Calculated properties

DFT-PBEsol gives CsAu3O2 [P-3m1] an electron effective mass of 1.42 m₀.
DFT-PBE gives a 2D sheet of TiPtSTe3 (biaxial in-plane strain ε = +1.5%) (remark: doubtful) a D(E) averaged from about 0.2 eV below to about 0.2 eV above EF of 0.191 states/eV per atom.
DFT-PBE gives cubic Co3O4 (+4.5% (001) biaxial strain) (remark: doubtful) a lowest q = 0 optical phonon frequency ν_opt (minus sign if imaginary) of 113.7 1/cm.
DFT-r2SCAN gives Al3Te2S [I4/mmm, no. 139] (3 GPa) a V/N of 21.6 Å^3/atom.